Simulation summary

Q: What does rev-vdW-DF2 give for Zr_Mo + H adatom pair in a suspended 2H-MoTe₂ monolayer (remark: the same atoms are lower as another defect; not checked against measurements)?
A: The binding energy of the complex (neutral defects, positive = bound) is 1.22 eV.

Q: What does hybrid DFT (HSE06) give for P vacancy near the pseudomorphic In₀.₅Ga₀.₅As/InP(001) interface (5.2-Å depth into InP relative to interface 1, bonded to 4 In atoms) (remark: one site in one model; a metastable level; this method missed its lab check; includes rebonding)?
A: The Franck–Condon (vertical) charge transition level, 0 → -1, above the In₀.₅Ga₀.₅As valence band edge is 1.07 eV, the energy gained by relaxing the defect in charge state -1 from the geometry of charge state 0 is 0.57 eV, the Franck–Condon (vertical) charge transition level, -1 → 0, above the In₀.₅Ga₀.₅As valence band edge is 0.10 eV, the energy gained by relaxing the defect in charge state 0 from the geometry of charge state -1 is 0.40 eV and the configuration coordinate displacement ΔQ for the 0/-1 transition is 15.0 amu^½ Å.

Q: What does HISS give for the Na_Al defect in sapphire (alumina) (total magnetic moment 2 μB for q = +2 and 3 μB for q = +1, metastable configuration at q = +1) (remark: the spin is unsure; a lower electronic state was found; from an extrapolated curve; such values missed their lab check)?
A: The relaxation energy in charge state +2, from the equilibrium geometry of charge state +1 is 6.54 eV and the Huang–Rhys factor in charge state +2, starting from the geometry of charge state +1 is 75.

Q: What does r²SCAN + T-matrix and Boltzmann transport give for Si on Zn's site in ZnTe (space group F-43m) (neutral, Si relaxed off the site, like an interstitial beside a vacancy, 1e20 defects/cm³) (remark: this method missed its lab check)?
A: The κ_L reduction at 300 K is 44 % and the extra thermal resistivity at T = 300 K is 44 m K/kW.

Task: estimate the rev-vdW-DF2 result for the band of the umbrella of CH3 bonded to Mo (one mode per cell) at the reacting site after the step O-MoCl4* + AlMe3 → O-MoMeCl3* + AlMe2Cl (earlier: MoCl5 binds at O-H and loses Cl as HCl) on SiO₂(101) (α-cristobalite, 4.9 single silanols/nm²) (computational cell 1.6 nm² in area) (remark: not checked against measurements; the product may have lower forms).
Answer: infrared intensity per cell for polarization perpendicular to the surface 5.0 km/mol

Q: What does RPBE on rescaled r²SCAN geometries give for an additional Cl atom in a-Ta₄N (single amorphous cell, rate-limiting saddle of the minimum-barrier percolation path, nearby Ta at 2.26, 2.26, 2.40 and 2.44 Å, without ZPE correction) (remark: not checked against measurements; a most stable site has a host atom moved to another place, and a lower one may have been missed; for H in metallic glasses such barriers are mostly above the measured ones; a learned potential made the glass)?
A: The activation energy of the diffusion coefficient is 2.48 eV.

Q: What does harmonic transition-state theory on optB88-vdW//rev-vdW-DF2 give for TaCl₅(ads) → TaCl₄(ads) + Cl(ads) on Al₃Ta(110) (Al termination, Ta precoverage 17.9 nm⁻²) (slab area 1.4 × 10⁻¹⁴ cm² per cell) (remark: the same calculation in rev-vdW-DF2 missed its lab check on clean surfaces' barriers; an adsorbed state may be short-lived; it may split as it lands; may be too fast, as any rise to the separated fragments isn't counted; further bonds break past the saddle)?
A: The log10 k_fwd (s⁻¹) at 200 °C is 12.3, the log10 k_fwd (s⁻¹) at 300 °C is 12.4 and the log10 k_fwd (s⁻¹) at 400 °C is 12.4.

Task: estimate the DFT (PBEsol) result for Bi_3/TiO₂(110) (rutile, clean surface) (lowest-lying isomer found, unreacted with the support) (remark: the same calculation in r2SCAN+rVV10 missed its lab check; depends on the slab's thickness).
Answer: binding energy per atom relative to isolated adatoms (positive = bound) 1.36 eV, binding energy of one atom to the rest of the adsorbed cluster, relative to an isolated adatom (positive if bound) 2.33 eV and E_b/n relative to isolated gas-phase atoms (positive = bound) 2.40 eV